SrMgIrO6 (space group P312, #149), neutral vacancy on the O sublattice (VO), supercell of 27 atoms; DFT-r2SCAN; density of states within about 0.4 eV of the Fermi energy 0.630 states/eV per atom